First-principles data

GFN1-xTB (tight binding) gives Mo3ReS8 (Imm2) (-1% biaxial strain in the (010) plane) a calculated band gap of 0.00 eV.